First-principles data

DFT-r2SCAN run on monoclinic Cu4 Mg4 Ni1 O9 (60-1) surface [C2/m, no. 12] finished: surface formation energy = 0.8 J m-2
DFT-r2SCAN run on monoclinic B4 Co19 Si8 (010) surface [C2, no. 5] finished: surface formation energy = 2.5 J m-2
DFT-r2SCAN run on trigonal In2 Pt1 Sc3 (10-11) surface [P-3m1, no. 164] finished: surface formation energy = 1.0 J m-2
DFT-r2SCAN run on hexagonal Hf2 Sn1 (11-20) surface [P6_3/mmc, no. 194] finished: surface formation energy = 1.4 J m-2
DFT-r2SCAN run on monoclinic Er1 Nb1 O6 Sr2 (31-1) surface [C2/m, no. 12] (remark: perhaps lowered by a distortion) finished: surface formation energy = 1.2 J m-2
DFT-r2SCAN run on tetragonal B2 Fe1 Hf2 Ir5 (201) surface [P4/mbm, no. 127] finished: surface formation energy = 2.4 J m-2
DFT-r2SCAN run on tetragonal Li3 Nb1 S4 Se4 Zn4 (110) surface [P-4, no. 81] (remark: may be polar) finished: surface formation energy = 0.5 J m-2
DFT-r2SCAN run on monoclinic Mo5 N9 Ta1 (011) surface [Cm, no. 8] finished: surface formation energy = 2.2 J m-2
r²SCAN+rVV10 run on tetragonal La2 Sb1 (103) surface [I4/mmm, no. 139] finished: surface formation energy = 0.9 J m-2
DFT-r2SCAN run on (NH4)6Tl3Mg8RuF27 [R-3], (01-12) surface (remark: may be polar) finished: surface formation energy = 0.8 J m-2
DFT-r2SCAN run on monoclinic Ca2 Ni1 O6 Te1 (100) surface [P2_1/c, no. 14] finished: surface formation energy = 1.3 J m-2
r²SCAN+U+rVV10 run on monoclinic O3 W1 (110) surface [P2_1/c, no. 14] finished: surface formation energy = 0.8 J m-2